Formula; Space group; Theory; Remark; Result
TaNb2B6; P6/mmm; DFT (r2SCAN); -; "Vzz at the Ta nucleus 9.35 ×10²¹ V/m²; tantalum electric field gradient (EFG) asymmetry parameter 0.00; Ta quadrupolar coupling constant CQ (absolute value) 716 MHz; Ta NQR frequency ν_NQR (highest line) 154 MHz; Vzz at the Nb nucleus 4.77 ×10²¹ V/m²; niobium electric field gradient (EFG) asymmetry parameter 0.00"
MgPd4PtSb; P4/mmm; DFT (r2SCAN); -; density of states at the Fermi energy 0.27 per eV per atom
ZnSeO3; C2/m; r2SCAN+SOC; -; "spin splitting ΔEVB 0.00 meV; valence-band linear Rashba/Dresselhaus spin-splitting coefficient 0.00 eV Å; spin splitting of the conduction band 0.00 meV; k-linear conduction-band spin-splitting coefficient 0.00 eV Å"
Tl2YbP4O12; I-4; DFT (r2SCAN); -; V/N 14.9 A^3/atom
Ni14PdPt; Amm2; DFT (r2SCAN); -; "modulus of the Pd atomic spin moment with SO coupling 0.26 μB; modulus of the Pt atomic spin moment with SO coupling 0.30 μB; total spin moment (SOC included) 11.19 μB per formula unit"
tricopper germanide (Cu3Ge); I4/mmm; DFT (r2SCAN); -; E_form 0.04 eV atom⁻¹
manganese disilicide (MnSi2); P4/mmm; DFT (r2SCAN); -; "real part of the dielectric function at 633 nm 19; ε2 at 633 nm 15"
TaIrTe4; Cm; r2SCAN+rVV10; -; "average QTAIM atomic volume of Ir 19.4 Å^3; average QTAIM atomic volume of Ta 14.7 Å^3; average QTAIM atomic volume of Te 31.7 Å^3"
YNi3Ga2; P6/mmm; DFT (r2SCAN); -; "closest Ni–Ga contact distance 2.42 Å; shortest Ni–Ni bond length 2.47 Å; closest Y–Ni contact distance 2.76 Å; closest Y–Ga contact distance 3.04 Å"
Cs2CrSe2S; C2/c; r2SCAN+rVV10 shifted to the HSE06 gap; -; "index of refraction at 30° to the a-axis for a wavelength of 589 nm 2.53; refractive index at 589 nm for light polarized along b 2.67; n at 589 nm along the indicatrix axis 36° from the crystallographic c axis 2.94"
TiPdAu4; C2/m; DFT (r2SCAN); -; "interband imaginary permittivity ε″ at 3 eV 14; interband imaginary permittivity ε″ at 5 eV 8.6"
pekovite (SrSi2B2O8); -; DFT (r2SCAN); -; "electron effective mass along a 0.51 m0; electron effective mass along the c axis 0.54 m0; electron effective mass me* along the b direction 0.55 m0"
Hf2NiC; Cmcm; DFT (r2SCAN); -; "n(Hf 5d) per atom summed over filled states 2.9; occupied Hf 5d band centre relative to EF -2.98 eV; n(Ni 3d) per atom summed over filled states 8.8; occupied Ni 3d band centre relative to EF -2.56 eV; n(C 2p) per atom summed over filled states 3.4; occupied C 2p band centre relative to EF -3.13 eV"
Y3MnRh8; R3m; DFT (r2SCAN); -; "mean Bader effective charge QB of Y 1.69 e; mean Bader effective charge QB of Mn 0.78 e; mean Bader effective charge QB of Rh -0.73 e"
LiHoGe; P-62m; DFT (r2SCAN); -; "solar absorptance αs (opaque) 52 %; luminous transmittance of a 10 nm thick film 21 %; hyperbolic bandwidth 0.00 eV; interband ε2 averaged over 800–2500 nm 11"
Pd3Se2; C2/c; DFT (r2SCAN); -; "PDOS(EF) of palladium 4d orbitals per eV per atom of Pd 0.60; PDOS(EF) of selenium 4p orbitals per eV per atom of Se 0.70"
GdCrSeO6; P-31c; r2SCAN+U; -; V/N 11.7 A^3/atom
K2In2Te3; C2/m; r2SCAN+rVV10; -; "effective mass of holes at 3° to the ab-plane normal 0.35 m0; effective mass of holes at 3° to the a-axis 2.2 m0; hole effective mass along [010] 2.2 m0"
Y3Ag2Zn9; Immm; DFT (r2SCAN); -; "n(Y 4d) per atom summed over filled states 2.7; occupied Y 4d band centre relative to EF -2.10 eV; n(Ag 4d) per atom summed over filled states 9.8; occupied Ag 4d band centre relative to EF -5.21 eV; n(Zn 3d) per atom summed over filled states 10; occupied Zn 3d band centre relative to EF -7.48 eV"
NaNd4N2I7; Pna21; r2SCAN+rVV10 shifted to the HSE06 gap; 4f levels left out; "direct-transition absorption onset at α = 1 × 10⁴ cm⁻¹ 3.91 eV; calculated optical absorption onset relative to Eg 0.32 eV; direct-transition absorption onset at α = 10 × 10⁴ cm⁻¹ 4.14 eV; direct absorption coefficient at 589 nm 0.00 per μm; limiting efficiency of a 0.5-micrometre-thick solar cell based on the direct absorption spectrum 0.3 %"
Rb2NaTlBr4; P2/m; r2SCAN+rVV10 shifted to the HSE06 gap; -; "long-wavelength index of refraction 1.77; high-frequency dielectric constant 3.14; index of refraction at 589 nm 1.81; Δn(λ → ∞) 0.024; 589 nm birefringence 0.027; Abbe coefficient 25"
Ca4NiSn8; Pmm2; DFT (r2SCAN); -; "average QTAIM atomic volume of Ca 14.9 Å^3; average QTAIM atomic volume of Ni 17.5 Å^3; average QTAIM atomic volume of Sn 32.9 Å^3"
Mg2Cu3Ga4; Fmmm; DFT (r2SCAN); -; "interband imaginary permittivity ε″ at 0.5 eV 65; interband imaginary permittivity ε″ at 0.75 eV 50; interband imaginary permittivity ε″ at 1 eV 52; interband imaginary permittivity ε″ at 1.25 eV 54; interband imaginary permittivity ε″ at 1.5 eV 54; interband imaginary permittivity ε″ at 2 eV 34"
Zr2BiSb2; P4/mbm; DFT (r2SCAN); -; "average QTAIM atomic volume of Zr 16.1 Å^3; average QTAIM atomic volume of Bi 31.6 Å^3; average QTAIM atomic volume of Sb 29.9 Å^3"